Computed values

When inverse trirutile Cr$_2$TeO$_6$ is calculated with r2SCAN+U, the modulus of rigidity is 117 GPa, the Young modulus is 299 GPa, the Poisson ratio is 0.28, the D$_{calc}$ is 5.79 g/cc, the B is 220 GPa and the universal anisotropy factor A$_U$ is 1.5.
We ran r2SCAN+rVV10 on triclinic C$_{11}$H$_9$N$_5$S in P$\bar{1}$, triclinic and found that its modulus of rigidity is 7.0 GPa, its Young modulus is 18.2 GPa, its Poisson ratio is 0.30, its D$_{calc}$ is 1.46 g/cc, its B is 10.5 GPa and its universal anisotropy factor A$_U$ is 12.
When ZnVSiO5 in P-1 is calculated with r2SCAN+U, the modulus of rigidity is 68.3 GPa, the Young modulus is 175 GPa, the Poisson ratio is 0.28, the D$_{calc}$ is 4.29 g/cc, the B is 128 GPa and the universal anisotropy factor A$_U$ is 1.3.
We ran r²SCAN on Sc12Co6Sb in Im-3 and found that its modulus of rigidity is 40.0 GPa, its Young modulus is 103 GPa, its Poisson ratio is 0.28, its D$_{calc}$ is 4.65 g/cc, its B is 78.3 GPa and its universal anisotropy factor A$_U$ is 0.04.